First-principles data

AuPt$_4$La$_2$Sb$_3$ (P-4m2, No. 115) by DFT (r2SCAN) → EFG asymmetry parameter η at the La site 0.41, electric field gradient V$_{zz}$ at Au 12.9 ×10²¹ V/m², EFG asymmetry parameter η at the Au site 0.00
BaSrPdPt (Amm2) by DFT (r2SCAN) → EFG asymmetry parameter η at the Sr site 0.24
Zr$_2$ZnAg$_2$F$_{14}$ (C2/m, No. 12) by DFT (r2SCAN) → EFG asymmetry parameter η at the Zn site 0.77
NiLa$_4$ (I4/m, No. 87) by DFT (r2SCAN) → EFG asymmetry parameter η at the Ni site 0.00
Ir$_2$MnLa$_2$ (Immm, No. 71) by DFT (r2SCAN) → EFG asymmetry parameter η at the La site 0.21
ZnSrBa$_2$ (P4/mmm, No. 123) by DFT (r2SCAN) → EFG asymmetry parameter η at the Ba site 0.00, EFG asymmetry parameter η at the Sr site 0.00, EFG asymmetry parameter η at the Zn site 0.00
AgIrS$_2$O$_8$ (C2/m, No. 12) by DFT (r2SCAN) → EFG asymmetry parameter η at the S site 0.19
IrNiCrW (Pmmm, No. 47) by DFT (r2SCAN) → EFG asymmetry parameter η at the W site 0.59
PtNi$_2$LaB (Imma, No. 74) by DFT (r2SCAN) → EFG asymmetry parameter η at the La site 0.06
Pt$_4$PdRh$_4$ (I4/mmm, No. 139) by DFT (r2SCAN) → EFG asymmetry parameter η at the Rh site 0.16, electric field gradient V$_{zz}$ at Pd -0.35 ×10²¹ V/m², Pd quadrupolar coupling magnitude 5.52 MHz, position of the highest-frequency peak in the palladium NQR spectrum 1.66 MHz
IrPtCuS$_4$ (Imma, No. 74) by DFT (r2SCAN) → EFG asymmetry parameter η at the Cu site 0.57, electric field gradient V$_{zz}$ at Ir -12.4 ×10²¹ V/m², EFG asymmetry parameter η at the Ir site 0.20
Al$_4$Au$_3$Ca$_2$Ge$_2$ (Cmmm, No. 65) by DFT (r2SCAN) → EFG asymmetry parameter η at the Ge site 0.24
IrHfSc$_2$ (Cmcm, No. 63) by DFT (r2SCAN) → EFG asymmetry parameter η at the Hf site 0.85
Al$_2$Pt$_8$Ge (C2/m, No. 12) by DFT (r2SCAN) → EFG asymmetry parameter η at the Ge site 0.05
Pt$_2$MoMg (P4/mmm, No. 123) by DFT (r2SCAN) → EFG asymmetry parameter η at the Pt site 0.00
AgAuSnSe4 (Imma) by r2SCAN+rVV10 → EFG asymmetry parameter η at the Ag site 0.05, electric field gradient V$_{zz}$ at Au 6.47 ×10²¹ V/m², EFG asymmetry parameter η at the Au site 0.36, Au quadrupolar coupling magnitude 85.6 MHz, position of the highest-frequency peak in the gold NQR spectrum 43.7 MHz
Ca2FeAlPO3 (P4/nmm) by DFT (r2SCAN) → EFG asymmetry parameter η at the P site 0.53
HgTlIBr$_2$ (P2$_1$/m, No. 11) by r2SCAN+rVV10 → EFG asymmetry parameter η at the Tl site 0.48, electric field gradient V$_{zz}$ at Hg -29.1 ×10²¹ V/m², EFG asymmetry parameter η at the Hg site 0.64, Hg quadrupolar coupling magnitude 272 MHz, position of the highest-frequency peak in the mercury NQR spectrum 145 MHz
C14H8AuFeN7 (C2/m) by r2SCAN+rVV10 → EFG asymmetry parameter η at the Fe site 0.24, electric field gradient V$_{zz}$ at Au -93.1 ×10²¹ V/m², EFG asymmetry parameter η at the Au site 0.06, Au quadrupolar coupling magnitude 1231 MHz, position of the highest-frequency peak in the gold NQR spectrum 616 MHz
HfPdAu6 (C2/m) by DFT (r2SCAN) → EFG asymmetry parameter η at the Pd site 0.01
GaIrLaCa (Amm2, No. 38) by DFT (r2SCAN) → EFG asymmetry parameter η at the La site 0.62
InHgLiBr$_4$ (C2/m, No. 12) by r2SCAN+rVV10 → EFG asymmetry parameter η at the Li site 0.04, electric field gradient V$_{zz}$ at Hg -1.26 ×10²¹ V/m², EFG asymmetry parameter η at the Hg site 0.62
Ga$_9$Ir$_3$Zr$_2$ (Cmcm, No. 63) by DFT (r2SCAN) → EFG asymmetry parameter η at the Zr site 0.08
Cd$_3$SrLi$_9$ (C2/m, No. 12) by DFT (r2SCAN) → EFG asymmetry parameter η at the Sr site 0.27